First-principles data

Mg4In5Sn2 in P2/m by r2SCAN meta-GGA -> unscreened plasma energy of the conduction electrons 6.68 eV, lowest of the three principal unscreened plasma energies 6.17 eV, position of the lowest plasmon resonance 11.91 eV, plasmonic FOM (−Re ε/Im ε) at 633 nm 1.8, solar absorptance αs (opaque) 15 %, daylight transmittance of a 10 nm film 19 %
LaAg3Zn in I4mm by r2SCAN meta-GGA -> unscreened plasma energy of the conduction electrons 4.50 eV, lowest of the three principal unscreened plasma energies 4.34 eV, position of the lowest plasmon resonance 8.95 eV, plasmonic FOM (−Re ε/Im ε) at 633 nm 1.2, solar absorptance αs (opaque) 29 %, daylight transmittance of a 10 nm film 40 %
Sc2NbRu5B2 in P4/mbm by r2SCAN meta-GGA -> unscreened plasma energy of the conduction electrons 3.92 eV, lowest of the three principal unscreened plasma energies 2.98 eV, position of the lowest plasmon resonance 11.64 eV, solar absorptance αs (opaque) 45 %, daylight transmittance of a 10 nm film 17 %, hyperbolic bandwidth 0.00 eV
SnTe2 in I4/mmm by r2SCAN+rVV10 -> unscreened plasma energy of the conduction electrons 4.59 eV, lowest of the three principal unscreened plasma energies 0.68 eV, position of the lowest plasmon resonance 15.25 eV, plasmonic FOM (−Re ε/Im ε) at 633 nm 0.04, solar absorptance αs (opaque) 41 %, daylight transmittance of a 10 nm film 19 %
SrCaMg₂Au₄ in R3̄m by r2SCAN meta-GGA -> unscreened plasma energy of the conduction electrons 5.67 eV, lowest of the three principal unscreened plasma energies 3.87 eV, position of the lowest plasmon resonance 8.12 eV, plasmonic FOM (−Re ε/Im ε) at 633 nm 0.79, solar absorptance αs (opaque) 31 %, daylight transmittance of a 10 nm film 38 %
V₂Ni₅Ru in Pbam by r2SCAN meta-GGA -> unscreened plasma energy of the conduction electrons 2.44 eV, lowest of the three principal unscreened plasma energies 2.34 eV, position of the lowest plasmon resonance 11.34 eV, plasmonic FOM (−Re ε/Im ε) at 633 nm 0.17, solar absorptance αs (opaque) 32 %, daylight transmittance of a 10 nm film 9 %
Ba₆PdPt₂ in P3̄1m by r2SCAN+rVV10 -> unscreened plasma energy of the conduction electrons 2.47 eV, lowest of the three principal unscreened plasma energies 2.32 eV, position of the lowest plasmon resonance 5.97 eV, plasmonic FOM (−Re ε/Im ε) at 633 nm 0.21, solar absorptance αs (opaque) 55 %, daylight transmittance of a 10 nm film 51 %
Pd₂CuZn in Fm3̄m by r2SCAN meta-GGA -> unscreened plasma energy of the conduction electrons 5.87 eV, plasmonic FOM (−Re ε/Im ε) at 633 nm 0.49, solar absorptance αs (opaque) 37 %, daylight transmittance of a 10 nm film 28 %, avg. Im ε_inter for λ from 800 to 2500 nm 26
La₃PdAu₂Hg₂In in Amm2 by r2SCAN meta-GGA -> unscreened plasma energy of the conduction electrons 3.63 eV, lowest of the three principal unscreened plasma energies 3.17 eV, position of the lowest plasmon resonance 10.71 eV, plasmonic FOM (−Re ε/Im ε) at 633 nm 0.52, solar absorptance αs (opaque) 40 %, daylight transmittance of a 10 nm film 32 %
Pd₂Ag₅Au₂ in P1̄ by r2SCAN meta-GGA -> unscreened plasma energy of the conduction electrons 6.69 eV, lowest of the three principal unscreened plasma energies 5.97 eV, plasmonic FOM (−Re ε/Im ε) at 633 nm 0.76, solar absorptance αs (opaque) 29 %, daylight transmittance of a 10 nm film 37 %, hyperbolic bandwidth 0.00 eV
BaSr₂Zn₃ in P4/mmm by r2SCAN meta-GGA -> unscreened plasma energy of the conduction electrons 4.46 eV, lowest of the three principal unscreened plasma energies 4.02 eV, position of the lowest plasmon resonance 9.02 eV, plasmonic FOM (−Re ε/Im ε) at 633 nm 0.64, solar absorptance αs (opaque) 32 %, daylight transmittance of a 10 nm film 39 %
MgRh₄Zn₂Ga in P4/mmm by r2SCAN meta-GGA -> unscreened plasma energy of the conduction electrons 6.37 eV, lowest of the three principal unscreened plasma energies 6.21 eV, position of the lowest plasmon resonance 16.00 eV, plasmonic FOM (−Re ε/Im ε) at 633 nm 0.04, solar absorptance αs (opaque) 38 %, daylight transmittance of a 10 nm film 30 %
Ag₆Zn₁₂Al in R3̄ by r2SCAN meta-GGA -> unscreened plasma energy of the conduction electrons 4.49 eV, lowest of the three principal unscreened plasma energies 4.42 eV, position of the lowest plasmon resonance 10.69 eV, plasmonic FOM (−Re ε/Im ε) at 633 nm 0.80, solar absorptance αs (opaque) 25 %, daylight transmittance of a 10 nm film 14 %
RhCu₂Au in P4/mmm by r2SCAN meta-GGA -> unscreened plasma energy of the conduction electrons 4.35 eV, plasmonic FOM (−Re ε/Im ε) at 633 nm 0.39, solar absorptance αs (opaque) 34 %, daylight transmittance of a 10 nm film 20 %, hyperbolic bandwidth 0.00 eV, avg. Im ε_inter for λ from 800 to 2500 nm 45
Ca₂Pd₃P in R3̄m by r2SCAN meta-GGA -> unscreened plasma energy of the conduction electrons 4.76 eV, lowest of the three principal unscreened plasma energies 4.08 eV, position of the lowest plasmon resonance 11.14 eV, plasmonic FOM (−Re ε/Im ε) at 633 nm 0.58, solar absorptance αs (opaque) 37 %, daylight transmittance of a 10 nm film 39 %
Ta₄NbSn in C2/m by r2SCAN meta-GGA -> unscreened plasma energy of the conduction electrons 3.66 eV, lowest of the three principal unscreened plasma energies 3.06 eV, position of the lowest plasmon resonance 20.06 eV, solar absorptance αs (opaque) 41 %, daylight transmittance of a 10 nm film 18 %, hyperbolic bandwidth 0.00 eV
Zr₂CoPTe in P6₃/mmc by r2SCAN meta-GGA -> unscreened plasma energy of the conduction electrons 2.33 eV, lowest of the three principal unscreened plasma energies 0.62 eV, position of the lowest plasmon resonance 18.65 eV, solar absorptance αs (opaque) 54 %, daylight transmittance of a 10 nm film 26 %, hyperbolic bandwidth 0.00 eV
TaW₄Mo₅ in P4/mmm by r2SCAN meta-GGA -> unscreened plasma energy of the conduction electrons 6.69 eV, lowest of the three principal unscreened plasma energies 6.23 eV, position of the lowest plasmon resonance 12.27 eV, plasmonic FOM (−Re ε/Im ε) at 633 nm 0.05, solar absorptance αs (opaque) 36 %, daylight transmittance of a 10 nm film 19 %
Ca₆Si₅N₂ in Pmmn by r2SCAN meta-GGA -> unscreened plasma energy of the conduction electrons 2.01 eV, lowest of the three principal unscreened plasma energies 0.45 eV, position of the lowest plasmon resonance 12.27 eV, solar absorptance αs (opaque) 66 %, daylight transmittance of a 10 nm film 41 %, hyperbolic bandwidth 0.53 eV
BaPd₂SbP in I4/mmm by r2SCAN meta-GGA -> unscreened plasma energy of the conduction electrons 3.98 eV, lowest of the three principal unscreened plasma energies 1.60 eV, position of the lowest plasmon resonance 12.53 eV, solar absorptance αs (opaque) 49 %, daylight transmittance of a 10 nm film 43 %, hyperbolic bandwidth 0.00 eV
FeCoNi₂ in I4/mmm by r2SCAN meta-GGA -> unscreened plasma energy of the conduction electrons 6.62 eV, lowest of the three principal unscreened plasma energies 6.49 eV, position of the lowest plasmon resonance 11.71 eV, plasmonic FOM (−Re ε/Im ε) at 633 nm 0.14, solar absorptance αs (opaque) 34 %, daylight transmittance of a 10 nm film 15 %
Y₈S₇ in Fm3̄m by r2SCAN meta-GGA -> unscreened plasma energy of the conduction electrons 3.23 eV, position of the lowest plasmon resonance 12.96 eV, plasmonic FOM (−Re ε/Im ε) at 633 nm 1.2, solar absorptance αs (opaque) 33 %, daylight transmittance of a 10 nm film 56 %, avg. Im ε_inter for λ from 800 to 2500 nm 37
Zr₂Co₃Ge in R3̄m by r2SCAN meta-GGA -> unscreened plasma energy of the conduction electrons 3.96 eV, lowest of the three principal unscreened plasma energies 3.12 eV, position of the lowest plasmon resonance 18.05 eV, plasmonic FOM (−Re ε/Im ε) at 633 nm 0.02, solar absorptance αs (opaque) 38 %, daylight transmittance of a 10 nm film 19 %
YZnAlGe2 in P3m1 by r2SCAN meta-GGA -> unscreened plasma energy of the conduction electrons 2.53 eV, lowest of the three principal unscreened plasma energies 2.05 eV, position of the lowest plasmon resonance 0.59 eV, extent of the optically clear region above the plasmon energy 0.13 eV, solar absorptance αs (opaque) 52 %, daylight transmittance of a 10 nm film 27 %
RhPtAl in I4mm by r2SCAN meta-GGA -> unscreened plasma energy of the conduction electrons 6.21 eV, lowest of the three principal unscreened plasma energies 5.43 eV, position of the lowest plasmon resonance 17.66 eV, plasmonic FOM (−Re ε/Im ε) at 633 nm 0.31, solar absorptance αs (opaque) 36 %, daylight transmittance of a 10 nm film 27 %
ZnIn₂Ga₈ in P4/mmm by r2SCAN meta-GGA -> unscreened plasma energy of the conduction electrons 7.85 eV, lowest of the three principal unscreened plasma energies 6.10 eV, position of the lowest plasmon resonance 12.85 eV, plasmonic FOM (−Re ε/Im ε) at 633 nm 1.7, solar absorptance αs (opaque) 13 %, daylight transmittance of a 10 nm film 11 %
AuInSn₂ in Cmcm by r2SCAN meta-GGA -> unscreened plasma energy of the conduction electrons 6.42 eV, lowest of the three principal unscreened plasma energies 4.88 eV, position of the lowest plasmon resonance 12.18 eV, plasmonic FOM (−Re ε/Im ε) at 633 nm 1.0, solar absorptance αs (opaque) 21 %, daylight transmittance of a 10 nm film 14 %
Ag₂Zn in I4/mmm by r2SCAN meta-GGA -> unscreened plasma energy of the conduction electrons 9.03 eV, lowest of the three principal unscreened plasma energies 8.17 eV, plasmonic FOM (−Re ε/Im ε) at 633 nm 7.4, solar absorptance αs (opaque) 12 %, daylight transmittance of a 10 nm film 52 %, hyperbolic bandwidth 0.00 eV
VIrGe in P6̄m2 by r2SCAN meta-GGA -> unscreened plasma energy of the conduction electrons 4.16 eV, lowest of the three principal unscreened plasma energies 3.01 eV, position of the lowest plasmon resonance 20.65 eV, solar absorptance αs (opaque) 45 %, daylight transmittance of a 10 nm film 19 %, hyperbolic bandwidth 0.00 eV
Ni₈RhS₈ in Fm3̄m by r2SCAN meta-GGA -> unscreened plasma energy of the conduction electrons 2.68 eV, position of the lowest plasmon resonance 4.20 eV, extent of the optically clear region above the plasmon energy 0.27 eV, plasmonic FOM (−Re ε/Im ε) at 633 nm 0.04, solar absorptance αs (opaque) 44 %, daylight transmittance of a 10 nm film 26 %
Y₃Ni₄In₇ in C2/m by r2SCAN meta-GGA -> unscreened plasma energy of the conduction electrons 3.47 eV, lowest of the three principal unscreened plasma energies 2.54 eV, position of the lowest plasmon resonance 12.60 eV, plasmonic FOM (−Re ε/Im ε) at 633 nm 0.48, solar absorptance αs (opaque) 39 %, daylight transmittance of a 10 nm film 32 %
NaSnS₂ in R3̄m by r2SCAN meta-GGA -> unscreened plasma energy of the conduction electrons 3.06 eV, lowest of the three principal unscreened plasma energies 2.04 eV, position of the lowest plasmon resonance 1.23 eV, interband transition threshold 2.27 eV, extent of the optically clear region above the plasmon energy 1.05 eV, solar absorptance αs (opaque) 70 %